First-principles data

Q: What does r2SCAN with semicore states give for an O atom (bonded to 1 Ga and 2 Zn at 1.83 to 2.00 Å) in amorphous InGaZnO4 of low density (5.53 g/cm³) (defect-free, quenched sample 7) (remark: such values missed their lab check; a learned potential made the glass)?
A: The ¹⁷O quadrupolar coupling constant C_Q is -3.68 MHz.